Computed values

formula & space group & case & theory & result & experiment \\
\hline
hexagonal Ga2S3 & - & ε_biax = -1% in the (0001) plane & GW (G0W0@PBEsol) & calculated smallest direct gap 3.054 eV & unstrained Ga2S3 (α, monoclinic, Cc): optical gap = 3.44 eV \\
rhombohedral Rb2K2BeAs2 & #166 & - & PBEsol & elastic constant C33 39.88 GPa; elastic constant C44 3.03 GPa; Poisson's ratio (Hill average) 0.327; longitudinal speed of sound in a polycrystal 3.019 km/s; transverse speed of sound in a polycrystal 1.531 km/s; elastic Debye temperature 155.4 K & - \\